Calculated properties

With r2SCAN, we obtain for a freestanding sheet of GeBiSbTe4 (R3m, #160) (1 layer) (remark: doubtful) an EA of 4.75 eV.
Calculations on a freestanding sheet of W3Te2Se4 with r2SCAN yield an EA of 3.63 eV.